Computed values

## Sc2GeI2 (space group R-3m)
Boltzmann equation in r²SCAN+rVV10 results
share of the lattice thermal conductivity that is tunnelling between modes at 300 K by the Boltzmann equation in r2SCAN: 1.67 %
ratio of the best direction's lattice thermal conductivity to the worst's at 300 K by the Boltzmann equation in r2SCAN: 9.11
lattice thermal conductivity in its worst direction at 300 K by the Boltzmann equation in r2SCAN: 0.89 W/(m K)
mean width of the phonons, as a share of their frequency, at 300 K by the Boltzmann equation in r2SCAN: 1.41 %
mean lattice thermal conductivity at 300 K by the Boltzmann equation in r2SCAN: 5.67 W/(m K)

## L10 FeNi (space group P4/mmm)
r²SCAN, Reuss's bound at 300 K results
Reuss bulk modulus at 300 K by r2SCAN: 183.4 GPa

## CuNbO3F (space group P-1, triclinic)
hybrid DFT (HSE06) results
free path beyond which half of the heat is carried at 300 K by the Boltzmann equation in HSE06: 32.5 nm
share of the heat-carrying phonons' scattering that is by four-phonon collisions at 300 K by the Boltzmann equation in HSE06: 9.0 %

## GdRu3B2 (space group P6/mmm)
DFT (r2SCAN) results
largest atomic moment: 7.12 μB
magnetisation: 0.95 T
size of the spin polarisation at Fermi level: 19 %
lead of parallel spins over the best other order: 33 meV per magnetic atom